formula & symmetry & theory & perceptual lightness L* & a* coordinate in CIELAB color space & b* value & CIE 1976 a,b chroma \\
\hline
TlSr(CO3)2 & C2/c & DFT (r2SCAN) & 32 & 18 & -10 & 20 \\
CaMg3Rh2 & P6/mmm & DFT (r2SCAN) & 77 & 1 & 1 & 2 \\
Pd8Ge2Bi & C2/m & DFT (r2SCAN) & 79 & 0.00 & 4 & 4 \\
TiVW2 & Immm & DFT (r2SCAN) & 78 & 1 & 2 & 2 \\